Simulation summary

PBEsol+U predicts that pyrochlore Lu2V2O7 has an electronic dielectric constant of 7.19, a lattice contribution to the permittivity ε_latt of 89.7, an index of refraction of 2.68, a n_max − n_min of 0.000, an optical reflectivity at photon energies below E_g of 0.209 and an electronic polarizability α_e of 19.4 Å³ per formula unit. HSE06 predicts that triclinic NH4FeBr3 (P1) has an electronic dielectric constant of 3.30, an index of refraction of 1.82, a n_max − n_min of 0.074, an optical reflectivity at photon energies below E_g of 0.084 and an electronic polarizability α_e of 15.3 Å³ per formula unit.